tetragonal Ge1 Hf1 Ir2 Li2 Si1 Ti1 (P-4m2) by r2SCAN meta-GGA -> magnetic moment per atom 0.00 μB/atom
hexagonal Ge2 W1 (P6_222) by r2SCAN meta-GGA -> magnetic moment per atom 0.00 μB/atom
orthorhombic Cu1 La2 Sb1 Se5 (Pnma) by r²SCAN+rVV10 -> magnetic moment per atom 0.00 μB/atom
Tm5S7 (C2/m) by r2SCAN meta-GGA (remark: 4f moments left out) -> magnetic moment per atom 0.00 μB/atom
Sc6ReRu7Sn2 (R-3m) by r2SCAN meta-GGA (remark: the magnetic order is undecided) -> magnetic moment per atom 0.05 μB/atom
orthorhombic S1 Se1 Si1 (Pna2_1) by HSE06+D3 -> magnetic moment per atom 0.00 μB/atom
LuCo2Si2 (P4/nmm) by r2SCAN meta-GGA -> magnetic moment per atom 0.00 μB/atom
Pb2TiO4 (P42/mbc) by r2SCAN meta-GGA -> magnetic moment per atom 0.00 μB/atom
ScNb5Cu3 (P4/nmm) by r2SCAN meta-GGA -> magnetic moment per atom 0.00 μB/atom
monoclinic B10 Ta4 Ti1 (C2/m) by r2SCAN meta-GGA -> magnetic moment per atom 0.00 μB/atom
rhombohedral Cr3 Fe1 O6 (R3) by r²SCAN+U -> magnetic moment per atom 0.40 μB/atom
orthorhombic N5 O2 Sc7 (Immm) by r2SCAN meta-GGA -> magnetic moment per atom 0.00 μB/atom